lead titanium oxide (PbTi3O7) (space group P2_1/m), uniaxially strained by -3% along [100], zero transverse strain / HSEsol / computed minimum direct energy gap: 3.547 eV